First-principles data

compound & theory & valence offset (film less substrate) [eV] & conduction offset (film less substrate) [eV] \\
\hline
perovskite CaSnO$_3$(001)/BaSnO$_3$(110) stack & r2SCAN+rVV10 with HSE06 band edges & -0.0264 & 1.60 \\
hexagonal BN(0001)/SiC(110) (F$\bar{4}$3m) stack & r2SCAN+rVV10 with HSE06 band edges & -0.365 & 2.93 \\